Computed values

[PBEsol] a single Mo adatom on bare θ-TaN(0001), ending in Ta, unreacted with the surface (remark: the same calculation in r2SCAN+rVV10 missed its lab check): Eb = E_slab + E_atom − E_slab+atom = 5.90 eV
[HSE06+D3(BJ)//r2SCAN+rVV10] Cu/F/Si(100)-(2×1) (single Cu adatom, one F per dimer atom), including any reaction with the surface (remark: the same calculation in r2SCAN+rVV10 missed its lab check; an atom lies within the surface; it reacts with the surface, and a lower structure may well be missing): Eb = E_slab + E_atom − E_slab+atom = 1.87 eV